Calculations on MoRh2Cu (I4/mmm) with DFT (PBEsol) (remark: doubtful: it relaxed to a cell whose proportions differ from the given one's by over 8%) yield a mean atomic volume of 13 Å³ per atom.
Calculations on a (110)-cut slab of GdHg (~13 Å thick, outermost Gd replaced by Lu) with r2SCAN meta-GGA yield a net spin moment of 2.4 μ_B/atom.
Calculations on Sr4Cu4SOSe2F4 (I4mm) with r2SCAN meta-GGA yield a mean atomic volume of 17 Å³ per atom.
With mBEEF, we obtain for a chlorine dopant on a sulfur site (site 1 of 2) in CS3Y4 (I4/mmm, tetragonal) (substitution level 1/12) a density of electronic states g(E) within roughly 0.4 eV on either side of the Fermi level of 0.309 states/eV per atom.
With HISS, we obtain for a two-dimensional crystal of CaO4Sb2 (C2/m, monoclinic) (2-layer) an ionization potential (IP) of 5.9 eV.
With DFT-LDA, we obtain for an indium dopant on a gold site in AuBaSn3 (I4mm, tetragonal) (substitution level 1/5) (remark: doubtful: it includes the strain energy of another functional's geometry) a substitution energy E_sub of 1.2 eV.
With TM, we obtain for the (010) face of CrN3U2 (Immm, orthorhombic) (slab thickness = 7.4 Å) (remark: doubtful) a density of electronic states g(E) within roughly 0.2 eV on either side of the Fermi level of 0.929 states/eV per atom, a spin polarization near the Fermi level of 75.46 % and a highest spin magnetic moment among all atomic sites of 2.820 Bohr magnetons.
Calculations on a beryllium dopant on a silver site in silver zinc tin sulfide (Ag2ZnSnS4) (I-42m, tetragonal) (substitution level 1/8) with HSE06 hybrid DFT yield a calculated max. energy gap near EF of 1.161 eV and a calculated HOMO-LUMO gap of 0.000 eV.
Calculations on a silver dopant on a rhodium site in CeRh2Si2 (I4/mmm, tetragonal) (substitution level 1/10) with DFT (PBEsol) yield an a-axis lattice constant of 4.050 angstrom, a c-axis length of 10.06 angstrom, an average of the 4 shortest interatomic distances from the doping site of 2.498 angstrom and a relative variation of the volume per atom of 0.910 %.
Calculations on Au3Cu (P63/mmc, hexagonal) with PET-MAD-S 1.6 (machine-learned potential) yield a mixing energy relative to Cu and Au in the P63/mmc structure of -10.89 meV per atom.
With r2SCAN meta-GGA, we obtain for an antimony dopant on a zinc site (site 3 of 7) in MgS7TeZn7 (P1, triclinic) (substitution level 1/14) a substitution energy E_sub of 3.5 eV.
With HISS, we obtain for the (100) face of CrKNa2O4 (I-42m, tetragonal) (slab thickness = 11.5 Å) an electron affinity of 3.4 eV.